Within PET-MAD-S 1.6 (machine-learned potential), Ta3MoN2 (space group P3m1) ((0001) in-plane biaxial strain of +1.5%) is found to have a volume per atom of 13.3 Å3/atom.

Within GGA-PBEsol, Si3Al2C2N3 (space group R3m) (at 16 GPa) is found to have a volume per atom of 8.1 Å3/atom.

Within GGA-PBEsol, Sr2MgTe3 (space group P-3m1) is found to have a volume per atom of 32.5 Å3/atom.

Mg2Y6N (space group Fm-3m) ((001) in-plane biaxial strain of -2.4%) was studied in PBEsol+D3(BJ), where its volume per atom equals 24.0 Å3/atom.